Calculated properties

With ωB97M-V//r2SCAN+rVV10, we obtain for Mo(C6H6)2 adsorbed on a-Al2O3 with an OH site density of 7.2 sites/nm² (1.11 nm² supercell) (remark: not checked against measurements; a structure isn't fully relaxed; one patch of a glass that a learned potential made; the slab has a lower form) an adsorption energy of the intact molecule, negative when bound of -1.00 eV.
With r2SCAN+rVV10, we obtain for AlMe2Cl adsorbed on AlN(0001), with OH on three in four of the top Al atoms and H2O on the rest (coverage 1.00 per nm², intact) (remark: the slab has an unscreened polarization field; the surface is metastable, as it has a lower form) an adsorbate net charge from Bader analysis of 0.07 e and an E_vac(after adsorption) − E_vac(before adsorption) of 0.76 eV.
Calculations on a carbon interstitial defect complexed with a fluorine interstitial defect in diamond cubic Si (Fd-3m, cubic) (charge 0, spin 1/2, about Cs symmetry, nucleus: C with 3 Si at 1.79 to 1.87 Å, part of the defect and with the most spin) with HSE06 (remark: sensitive to the k-mesh) yield a ¹³C Fermi contact term a of 59.2 MHz, a b(¹³C) (where A∥ = a + 2b) of 51.2 MHz, a Voronoi spin population of the atom of 0.586 electrons, an integrated s spin density inside the atomic PAW sphere of 0.018 electrons and a site-projected net spin of p character (PAW sphere) of 0.290 electrons.
Calculations on decomposition of surface-bound Ru(C6H6) to Ru* and C6H6* on Al-terminated RuAl (100) with RPBE//rev-vdW-DF2 (remark: only an estimate, as no saddle converged) yield an Ea from the adsorbed reactant of 2.17 eV.